Computed values

According to rigid-ion Morse (force field), the (10-11) surface of SrO (strontia) (P6_3/mmc) (9.0 Å thick film) has a surface energy of 0.9 J/m2.